Crystal & Symmetry & Functional & Result \\
\hline
GaSnSbO6 & P-31c & DFT-r2SCAN & E_hull 50 meV/atom; cohesive energy 4.63 eV per atom; crystallographic density Dx 6.80 g/cm^3; DFT+SOC formation energy -1.764 eV per atom \\
Ru2NbIn & P4/mmm & DFT-r2SCAN & atomic volume 16.1 Å³ per atom \\
lanthanum hydride oxide (LaHO) & P4/nmm & DFT-r2SCAN & mean atoms-in-molecules (AIM) charge on La 2.05 e; mean atoms-in-molecules (AIM) charge on O -1.38 e; mean atoms-in-molecules (AIM) charge on H -0.67 e \\
LaUCl6 & P-6 & r2SCAN+U & ΔHf -2.54 eV per atom \\